First-principles data

- isolated Rh adatom on Cu(111) at an A step (square microfacet): r²SCAN+rVV10 (remark: the adatom is metastable, as it's lower once it enters or rearranges the surface) distance to the nearest Cu atom (at the step's foot) 2.44 Å, Bader charge (at the step's foot) -0.29 e, magnitude of its Hirshfeld spin moment (at the step's foot) 0.00 μB